Calculated properties

GGA-PBEsol gives monoclinic VFrTe₂ (001) in C2/c (t_film = 11.3 Å) a specific surface energy of 0.43 J/m2.
GGA-PBEsol predicts that monoclinic Zr₂Y₂O₇ (010) in C2/m (t_film = 14.1 Å) has an electron affinity (EA) of 1.99 eV.
r²SCAN predicts that nitrogen substituting for carbon (NC) (site 2 of 3) in monoclinic Ta₂Zr₄C₅ in C2/m (site fraction 1/15) has a unit-cell edge length a of 5.699 Å, a unit cell dimension b of 9.735 Å, a c-axis length of 5.686 Å, an average nearest-neighbor distance at the 6-coordinate dopant site of 2.300 Å and a ΔV/V (per-atom volumes) of -0.409 %.
As measured, undoped PbTe (Fm-3m) has a band gap of 0.3 eV (298 K). r²SCAN predicts that sulfur substituting for tellurium (STe) in rocksalt PbTe (site fraction 1/16) has a computed largest eigenvalue gap in the neighborhood of the Fermi level of 1.024 eV and a computed gap between the highest occupied and lowest unoccupied levels of 1.024 eV.
optB86b-vdW predicts that a neutral indium-site vacancy (VIn) (site 4 of 5) in rhombohedral Ga₂In₅As₂Sb₅ in R3m (42 atoms per supercell, pure elements as reference) (remark: doubtful: it includes the strain energy of another functional's geometry) has a defect formation enthalpy ΔH_f of 1.57 eV.
MVS gives monoclinic SnNbZr₂S₆Te₂ in Cm an electronic density of states near the Fermi level (within about 0.4 eV) of 0.250 states/eV per atom.
GGA-PBEsol gives a (001) surface slab of ordered Mg₀.₅Zn₀.₅O (t_film ≈ 12 Å, surface ∥ parent {110}_cubic, outermost Zn → Sn) an electron work function of 4.24 eV.
r²SCAN gives tetragonal Al₅Ni₂CoRu₂ in P4/mmm a heat of formation of -0.68 eV atom⁻¹.
r²SCAN gives monoclinic Ta₄CN (010) in C2/m (t_film = 4.6 Å) an electronic density of states near the Fermi level (within about 0.2 eV) of 0.604 states/eV per atom.
MACE-MPA-0 (machine-learned potential) gives tetragonal CuPdHf (110) in P4/mmm (t_film = 9.5 Å) a specific surface energy of 1.42 J/m2.
HSE06 predicts that copper substituting for iridium (CuIr) in cubic Ir₂Ba in P4₃32 (site fraction 1/16) has an electronic density of states near the Fermi level (within about 0.4 eV) of 0.451 states/eV per atom.
r²SCAN predicts that nickel substituting for palladium (NiPd) in orthorhombic PdNbSi in Pnma (site fraction 1/8) has a ΔE_sub of 0.04 eV.
HSE06 predicts that cubic TaO (110) in Pm3̄m (t_film = 12.8 Å) (remark: doubtful: it includes the strain energy of another functional's geometry) has a specific surface energy of 2.93 J/m2.
r²SCAN gives gallium substituting for mercury (GaHg) in orthorhombic ordered Cd₀.₇₅Hg₀.₂₅Se in Pmn2₁ (site fraction 1/4) a computed largest eigenvalue gap in the neighborhood of the Fermi level of 0.657 eV and a computed gap between the highest occupied and lowest unoccupied levels of 0.000 eV.
r²SCAN predicts that rhombohedral HgPbK₂Cl₆ in R3 has a computed largest eigenvalue gap in the neighborhood of the Fermi level of 2.199 eV and a computed gap between the highest occupied and lowest unoccupied levels of 2.199 eV.
r²SCAN predicts that orthorhombic SnZrAg₆Se₈ in Amm2 has a mean separation ⟨d⟩ between zirconium and its 4 closest neighbors of 2.549 Å.
HSE06 gives a neutral aluminum-site vacancy (VAl) (8-fold site) in monoclinic Al₃Ta₂Hf₄C₃ in C2/c (24 atoms per supercell, pure elements as reference) (remark: doubtful: it includes the strain energy of another functional's geometry) a defect formation enthalpy ΔH_f of 3.30 eV.
rVV10 gives a neutral germanium-site vacancy (VGe) (4-fold site) in orthorhombic GeS in Amm2 (24-atom supercell) an electronic density of states near the Fermi level (within about 0.4 eV) of 0.333 states/eV per atom.
MACE-MPA-0 (machine-learned potential) gives tetragonal RuNiCaGe₂ (100) in I4̄m2 (t_film = 6.0 Å) a specific surface energy of 1.34 J/m2.
PBEsol+DMFT gives the (101) surface of Fe5Ir in P4/mmm (10.7 Å film) a largest paramagnetic-state d-shell local moment at long times of 2.751 μ_B and a largest instantaneous d-electron local moment of 2.906 μ_B.
HISS+SOC gives orthorhombic PdYAs (100) in Pnma (t_film = 3.5 Å) a computed minimum direct band gap of 0.467 eV.
r²SCAN gives triclinic Ag₂Au₈Cr in P1̄ (remark: not the ground state) a unit-cell edge length a of 5.021 Å, a unit cell dimension b of 5.025 Å, a c-axis length of 7.700 Å, a density of 16.07 g/cc, a mean nearest-neighbour (NN) spacing of 2.863 Å and a min. internuclear distance of 2.835 Å.
r²SCAN gives a neutral lead-on-selenium antisite defect (PbSe) (site 2 of 2) in orthorhombic Pb₇Se₄Te₃ in Immm (28 atoms per supercell, pure elements as reference) a defect formation enthalpy ΔH_f of 2.88 eV.
HSE06 gives copper substituting for chromium (CuCr) in hexagonal CrMoTa₂N₄ in P6̄m2 (site fraction 1/4) an electronic density of states near the Fermi level (within about 0.4 eV) of 0.261 states/eV per atom, a spin polarization near the Fermi level of 5.97 %, a net μ_spin per cell of 7.52 μ_B and a largest atomic spin magnetic moment of 2.488 μ_B.